We ran LDA on the point defect Pd_Ni (16-fold site) in AuBe5-type UNi5 (on 1 of 20 sublattice sites) (remark: doubtful) and found that its net spin magnetization integrated over the cell is 0.171 Bohr magnetons and its largest local spin magnetic moment μ_spin is 0.028 Bohr magnetons. When a neutral In vacancy (site 2 of 5) in In5Ga2As7 in R3m (42-atom cell) is calculated with r²SCAN0 (remark: doubtful), the net spin magnetization integrated over the cell is 1 Bohr magnetons. We ran HSE06 on Mn substituting for Cu in RhCuSe4 in P2/m (1 in 4) and found that its net spin magnetization integrated over the cell is 2.721 Bohr magnetons and its largest local spin magnetic moment μ_spin is 3.870 Bohr magnetons. When the point defect Sb_Se (site 1 of 5) in HfSSe in P1, No. 1 (on 1 of 10 sublattice sites) is calculated with rVV10 (remark: doubtful), the net spin magnetization integrated over the cell is 0.222 Bohr magnetons and the largest local spin magnetic moment μ_spin is 0.059 Bohr magnetons. When Hg substituting for Al in CoAlF6 in R-3 (1 in 4) is calculated with r²SCAN+rVV10 (remark: doubtful: the smearing may have much effect on the result), the net spin magnetization integrated over the cell is 16.81 Bohr magnetons. When the point defect Ir_Nb in double perovskite Sr2AlNbO6 (on 1 of 4 sublattice sites) is calculated with r²SCAN, the net spin magnetization integrated over the cell is 2 Bohr magnetons. We ran r²SCAN on the neutral point defect V_N (next to 3 Y and 1 Zn) in Y6ZnGeN8 in P-42m, No. 111 (32 atoms per supercell) (remark: doubtful: the moment doesn't fit the electron count, so bands are partly filled on this k-mesh) and found that its net spin magnetization integrated over the cell is 0.708 Bohr magnetons and its largest local spin magnetic moment μ_spin is 0.037 Bohr magnetons. When the point defect Gd_Ti in tausonite (SrTiO3) (dopant: Gd, 7.14%) is calculated with r²SCAN, the net spin magnetization integrated over the cell is 6.001 Bohr magnetons and the largest local spin magnetic moment μ_spin is 6.663 Bohr magnetons. When the neutral point defect V_Ga in CuGaCl2I2 in P1, No. 1 (36 atoms per supercell) is calculated with r²SCAN+rVV10, the net spin magnetization integrated over the cell is 1 Bohr magnetons and the largest local spin magnetic moment μ_spin is 0.300 Bohr magnetons. We ran LDA on the point defect N_O in CaZrO3 in R-3, No. 148 (on 1 of 18 sublattice sites) and found that its net spin magnetization integrated over the cell is 1 Bohr magnetons and its largest local spin magnetic moment μ_spin is 0.841 Bohr magnetons. When a neutral In vacancy (site 2 of 2) in In4GaAlN6 in R3 (24-atom cell) is calculated with r²SCAN, the net spin magnetization integrated over the cell is 3 Bohr magnetons and the largest local spin magnetic moment μ_spin is 0.658 Bohr magnetons. When the neutral point defect V_Cl (2-fold site) in FeCl4 in Cmmm, No. 65 (40 atoms per supercell) is calculated with r²SCAN+rVV10 (remark: doubtful: the moment doesn't fit the electron count, so bands are partly filled on this k-mesh), the net spin magnetization integrated over the cell is 2.142 Bohr magnetons and the largest local spin magnetic moment μ_spin is 3.581 Bohr magnetons. When the neutral point defect In_As (site 7 of 7) in In7AlPAs7 in Pmm2, No. 25 (32 atoms per supercell) is calculated with LDA (remark: doubtful), the net spin magnetization integrated over the cell is 0.318 Bohr magnetons and the largest local spin magnetic moment μ_spin is 0.089 Bohr magnetons. When the neutral point defect V_N (site 3 of 6) in ScIn3Ga2N6 in P3m1, No. 156 (36 atoms per supercell) is calculated with LDA (remark: doubtful: the moment doesn't fit the electron count, so bands are partly filled on this k-mesh), the net spin magnetization integrated over the cell is 0.850 Bohr magnetons and the largest local spin magnetic moment μ_spin is 0.071 Bohr magnetons. We ran BEEF-vdW on the point defect Mn_Cu in stannite Cu2FeSnS4 (on 1 of 8 sublattice sites) (remark: not the ground state) and found that its net spin magnetization integrated over the cell is 20 Bohr magnetons and its largest local spin magnetic moment μ_spin is 4.228 Bohr magnetons. When the neutral point defect V_H in Ba2OsH6 in Fm-3m, No. 225 (36 atoms per supercell) is calculated with SCAN, the net spin magnetization integrated over the cell is 1 Bohr magnetons and the largest local spin magnetic moment μ_spin is 0.269 Bohr magnetons. We ran r²SCAN on the point defect Zn_Si in beta-NaFeO2-type MgSiN2 (on 1 of 8 sublattice sites) and found that its net spin magnetization integrated over the cell is 2 Bohr magnetons and its largest local spin magnetic moment μ_spin is 0.383 Bohr magnetons. We ran AM05 on the neutral point defect Ti_i in MgHfTi2O7 in C2, No. 5 (33 atoms per supercell) (remark: doubtful: the moment doesn't fit the electron count, so bands are partly filled on this k-mesh) and found that its net spin magnetization integrated over the cell is 2.783 Bohr magnetons and its largest local spin magnetic moment μ_spin is 1.209 Bohr magnetons. We ran PBEsol+SOC on the point defect Br_O (site 3 of 5) in K2MgH4Cr2O10 in P-1, No. 2 (on 1 of 20 sublattice sites) and found that its net spin magnetization integrated over the cell is 1.002 Bohr magnetons, its largest local spin magnetic moment μ_spin is 0.814 Bohr magnetons and its maximum absolute local orbital moment is 0.025 Bohr magnetons. We ran GGA-PBEsol on the point defect Nb_Hf in MnHfF6 in R-3, No. 148 (on 1 of 4 sublattice sites) and found that its net spin magnetization integrated over the cell is 21 Bohr magnetons and its largest local spin magnetic moment μ_spin is 4.365 Bohr magnetons. When the point defect Sc_Zn in 2H-ZnSe (on 1 of 24 sublattice sites) is calculated with PBEsol+SOC (remark: doubtful: the moment doesn't fit the electron count, so bands are partly filled on this k-mesh), the net spin magnetization integrated over the cell is 0.727 Bohr magnetons, the largest local spin magnetic moment μ_spin is 0.425 Bohr magnetons and the maximum absolute local orbital moment is 0.018 Bohr magnetons. We ran r²SCAN on the point defect Sc_Zr in ZrNb3O6 in R-3, No. 148 (on 1 of 4 sublattice sites) and found that its net spin magnetization integrated over the cell is 1 Bohr magnetons and its largest local spin magnetic moment μ_spin is 0.133 Bohr magnetons. We ran r²SCAN on the neutral point defect V_Fe in Mn2FeTaO6 in R3, No. 146 (40 atoms per supercell) and found that its net spin magnetization integrated over the cell is 16 Bohr magnetons and its largest local spin magnetic moment μ_spin is 4.295 Bohr magnetons. When the point defect Ga_Mg in ilmenite MgTiO3 (on 1 of 8 sublattice sites) is calculated with GGA-PBEsol, the net spin magnetization integrated over the cell is 0.985 Bohr magnetons and the largest local spin magnetic moment μ_spin is 0.097 Bohr magnetons. We ran revTPSS on the point defect Re_Ta in double perovskite Sr2AlTaO6 (on 1 of 4 sublattice sites) and found that its net spin magnetization integrated over the cell is 2 Bohr magnetons and its largest local spin magnetic moment μ_spin is 1.462 Bohr magnetons. When the point defect Re_Ge (site 2 of 2) in 4H-Ge in P63/mmc, No. 194 (on 1 of 32 sublattice sites) is calculated with r²SCAN (remark: doubtful: the moment doesn't fit the electron count, so bands are partly filled on this k-mesh), the net spin magnetization integrated over the cell is 0.863 Bohr magnetons and the largest local spin magnetic moment μ_spin is 0.649 Bohr magnetons. We ran DSH on the point defect Al_Zn (next to 4 Te) in Zn3STe2 in C222, No. 21 (on 1 of 12 sublattice sites) (remark: doubtful) and found that its net spin magnetization integrated over the cell is 0.000 Bohr magnetons and its largest local spin magnetic moment μ_spin is 0.000 Bohr magnetons. When the point defect Hf_Pt in CoPt3 in Pm-3m, No. 221 (on 1 of 24 sublattice sites) is calculated with r²SCAN (remark: doubtful), the net spin magnetization integrated over the cell is 22.41 Bohr magnetons. When the neutral point defect V_In (site 4 of 4) in In4Al3P7 in R3m, No. 160 (42 atoms per supercell) is calculated with r²SCAN+D4 (remark: doubtful), the net spin magnetization integrated over the cell is 1 Bohr magnetons. When the neutral point defect Pb_I (next to 1 Mn and 2 Pb) in PbMn2I6 in C2/m, No. 12 (36 atoms per supercell) is calculated with r²SCAN+D3(BJ), the net spin magnetization integrated over the cell is 39 Bohr magnetons and the largest local spin magnetic moment μ_spin is 4.647 Bohr magnetons. We ran MS0 on the neutral point defect V_Bi in SrBi2O6 in P63/mcm, No. 193 (36 atoms per supercell) and found that its net spin magnetization integrated over the cell is 5 Bohr magnetons and its largest local spin magnetic moment μ_spin is 0.679 Bohr magnetons. We ran TASK on the point defect W_Cd in rock salt CdS in Fm-3m, No. 225 (on 1 of 16 sublattice sites) (remark: doubtful: the moment doesn't fit the electron count, so bands are partly filled on this k-mesh) and found that its net spin magnetization integrated over the cell is 3.778 Bohr magnetons and its largest local spin magnetic moment μ_spin is 2.201 Bohr magnetons.